Compound & Case & Theory & Remark & net charge on Si from ground-state IAO population analysis [e] \\
\hline
SiO2 on Si(001) & Si atom (bonded to 1 H at 1.48 Å and 3 Si at 2.31 to 2.35 Å; bonded to the added H; 2.0 Å into the Si from the interface) at N on Si's site with added H (charge 0; 3.5 Å into the Si from the interface) in a stack & HSE06 & one small model of the interface & -0.01 \\